Simulation summary

N2TaTi (Pmn21) was studied in HSE12s+SOC, where its DOS near E_F (about ±0.2 eV) equals 0.350 states/eV per atom.